With DD-RSH-CAM, we obtain for the point defect Au_i in HfO2 (Pca21, no. 29) (remark: a lower state may be missing; spin-orbit coupling matters here, and is left out; the carriers may be the host's own; less sure for a partly filled d or f shell; this method missed its lab check) a transition level above valence band (+1/-1) of 4.20 eV and a transition level below conduction band (+1/-1) of 2.90 eV.
With DD-RSH-CAM, we obtain for the point defect Ti_i in WO3 (P21/c, no. 14) (remark: a lower state may be missing; a less sure level; less sure for a partly filled d or f shell; this method missed its lab check) a transition level above valence band (+4/+3) of 3.44 eV and a transition level below conduction band (+4/+3) of 0.45 eV.
Calculations on CH on S's site in free-standing monolayer 2H-WS2 with r2SCAN+rVV10 with spin–orbit coupling (remark: a carrier spreads over the cell; such values missed their lab check) yield a transition level above valence band (0/-1) of 0.44 eV, a transition level below conduction band (0/-1) of 1.27 eV and a transition level relative to the vacuum level (0/-1) of -5.28 eV.
With HSE06, we obtain for Li adsorbed on free-standing single-layer 2H-MoTe2 (remark: such values missed their lab check) a transition level above valence band (+1/0) of 0.95 eV, a transition level below conduction band (+1/0) of 0.62 eV and a transition level relative to the vacuum level (+1/0) of -4.26 eV.
With DD-r2SCAN, we obtain for the point defect Si_i in zinc-blende Si0.5Ge0.5 (ordered compound, not a random alloy, M_tot(q = +2) = 0 μB, M_tot(q = +1) = 1 μB) (remark: it has rearranged away from the named sites; one charge is never the lowest (negative U)) a transition level above valence band (+2/+1) of 0.73 eV and a transition level below conduction band (+2/+1) of 0.37 eV.
With DD-r2SCAN, we obtain for the point defect Ga_P in cubic InP (F-43m, no. 216) (spin state with total moment 3 μB for defect charge +1 and 2 μB for defect charge 0) (remark: the same atoms are lower as another defect; the spin is unsure) a transition level above valence band (+1/0) of 0.46 eV and a transition level below conduction band (+1/0) of 1.02 eV.
Calculations on the point defect Mo_i in cubic BAs with r2SCAN with HSE06 band edges (remark: a lower state may be missing; less sure for a partly filled d or f shell; a charge may not be stable) yield a transition level above valence band (+2/+1) of 0.08 eV and a transition level below conduction band (+2/+1) of 1.75 eV.
With r²SCAN, we obtain for the point defect W_Ga in zinc-blende GaP (F-43m, no. 216) (spin state with total moment 2 μB for defect charge +1 and 1 μB for defect charge 0) (remark: this method missed its lab check) a transition level above valence band (+1/0) of 0.82 eV and a transition level below conduction band (+1/0) of 1.03 eV.